DFT results

We ran PBEsol on orthorhombic ordered Ga₀.₅Al₀.₅Sb in #26 and found that its harmonic mean of the directional hole effective masses is 0.080 m_e.
When YAlSc8Ga2N12 in C2/m is calculated with PBEsol (remark: doubtful: the gap is so narrow that the bands may be inverted), the harmonic mean of the directional hole effective masses is 0.329 m_e.
We ran PBE on rhombohedral ordered ZnS₀.₈Se₀.₂ in #160 (-0.75% uniaxial strain along [11-20]) and found that its harmonic mean of the directional hole effective masses is 0.401 m_e, its E(ε) − E(0) is 0.356 meV per atom and its σ_uniaxial (tensile > 0) is -0.650 GPa.
We ran PBEsol+U on scheelite-type silver(I) perrhenate (remark: doubtful) and found that its harmonic mean of the directional hole effective masses is 1.980 m_e.
When orthorhombic ordered AlP₀.₂₅As₀.₇₅ in #25 (+2.25% biaxial strain in the (001) plane, other dimensions held) is calculated with PBEsol, the harmonic mean of the directional hole effective masses is 0.236 m_e, the E(ε) − E(0) is 11.32 meV per atom and the average in-plane normal stress (+ tensile, − compressive) is 3.486 GPa.
We ran mBJ on monoclinic In₂Al₈P₅Sb₅ in #8 and found that its harmonic mean of the directional hole effective masses is 0.374 m_e.
When monoclinic GeSiN₂O in #4 is calculated with r2SCAN (remark: doubtful), the harmonic mean of the directional hole effective masses is 1.993 m_e.
We ran r2SCAN on tetragonal ordered Hf₀.₅Zr₀.₅O₂ in #88 (+1.5% uniaxial strain along [001], other dimensions held) and found that its harmonic mean of the directional hole effective masses is 1.309 m_e, its E(ε) − E(0) is 2.069 meV per atom and its σ_uniaxial (tensile > 0) is 4.317 GPa.
When monoclinic Ga₃SeS₂ in #12 (+1.6% biaxial strain in the (010) plane) is calculated with LDA, the harmonic mean of the directional hole effective masses is 0.306 m_e.
We ran r2SCAN on hexagonal carbon dioxide in #180 (at 9 GPa) (remark: doubtful) and found that its harmonic mean of the directional hole effective masses is 1.609 m_e.
We ran PBE on CaTi2SnO6 in Fm-3m (remark: doubtful) and found that its harmonic mean of the directional hole effective masses is 0.658 m_e.
When orthorhombic trilithium vanadate in #31 is calculated with r2SCAN (remark: doubtful), the harmonic mean of the directional hole effective masses is 2.986 m_e.
When NaLaTi2O6 in Pmm2 (at 5 GPa) is calculated with PBE (remark: doubtful), the harmonic mean of the directional hole effective masses is 1.169 m_e.
We ran PBEsol on tetragonal Ba₂ZrSnO₆ in #123 (+2.4% biaxial strain in the (110) plane) (remark: doubtful) and found that its harmonic mean of the directional hole effective masses is 1.202 m_e.
We ran PBE on monoclinic Y₃AlO₆ in #8 (-2.4% biaxial strain in the (001) plane) (remark: doubtful) and found that its harmonic mean of the directional hole effective masses is 3.445 m_e.
We ran LAK on hexagonal Ca₂SbH in #187 (at 6 GPa) and found that its harmonic mean of the directional hole effective masses is 1.031 m_e.
When cubic SrTi₂SnO₆ in #225 is calculated with PBE (remark: doubtful), the harmonic mean of the directional hole effective masses is 0.930 m_e.
When monoclinic YSc₂AlN₄ in #10 is calculated with r2SCAN, the harmonic mean of the directional hole effective masses is 0.362 m_e.
When monoclinic Y₆TaNbO₁₄ in #12 is calculated with PBE, the harmonic mean of the directional hole effective masses is 1.756 m_e.
We ran r2SCAN on GaAlB2N4 in Amm2 (+2% uniaxial strain along [100], other dimensions held) and found that its harmonic mean of the directional hole effective masses is 0.609 m_e, its E(ε) − E(0) is 5.298 meV per atom and its σ_uniaxial (tensile > 0) is 10.38 GPa.
When rhombohedral ordered GaP₀.₈As₀.₂ in #160 (+1.6% uniaxial strain along [1-100]) is calculated with r2SCAN, the harmonic mean of the directional hole effective masses is 0.222 m_e.
We ran LDA (VWN) on cubic strontium tin oxide in #221 (remark: doubtful) and found that its harmonic mean of the directional hole effective masses is 0.986 m_e.
When monoclinic HfZr₂GeO₈ in #8 is calculated with PBEsol (remark: doubtful), the harmonic mean of the directional hole effective masses is 7.635 m_e.
When SnGe3Te4 in Cm (+2.4% biaxial strain in the (001) plane, other dimensions held) is calculated with PBEsol (remark: doubtful), the harmonic mean of the directional hole effective masses is 0.117 m_e and the E(ε) − E(0) is 8.452 meV per atom.